First-principles data

Task: estimate the HSE06 result for rhombohedral Bi2Ag3K2Fr [R-3m].
Answer: theoretical band gap Eg 1.4 eV